Calculated properties

With r2SCAN on HSE06 geometries, we obtain for Si on Zr's site next to a vacancy of O in monoclinic ZrO2 (P21/c) (charge -1, spin 1/2, on the O site with 3 Zr at a mean 2.09 Å, about C1 symmetry, nucleus: Zr with 7 O at 2.04 to 2.29 Å, 3.41 Å from the atom with the most spin) (remark: the isotropic part is numerically unsure by about 3 MHz; the isotropic part lacks core polarization; in a test radical the isotropic part was over 25% off the all-electron value) an a_iso(⁹¹Zr) of -8.34 MHz.